First-principles data

AM05 gives a (100)-oriented surface of BiPt2Y2 [P4/mbm, tetragonal] (film thickness 11.8 Å) an electronic DOS in a window of about ±0.2 eV centered on the Fermi energy of 0.438 states/eV per atom.

SevenNet-0 (machine-learned potential) gives Ta2ScYO8 [P2, monoclinic] a polycrystalline shear wave velocity of 2.807 km/s and a Debye temperature from elastic constants of 402.7 K.